We ran Stillinger-Weber (force field) on Cd3Zn2Se2Te3 [Imm2] (+2% biaxial strain in the (010) plane) and found that its volume is 29.7 Å³/atom.